Computed values

We ran MACE-MPA-0 (machine-learned potential) on HfGeO$_4$ (space group Cmmm) and found that its bulk modulus B is 195 GPa. Experimentally, HfGeO4 (I41/a) has a bulk modulus of 242 GPa.
When B2 AlPd (space group Pm$\bar{3}$m) is calculated with LAK, the volume is 14.8 A^3/atom.